* cubic ScPt₃(100) grown on monoclinic As₂Te₃(100): r2SCAN+rVV10 (remark: this method failed a lab check: work of separation) work of separation 2.08 J m-2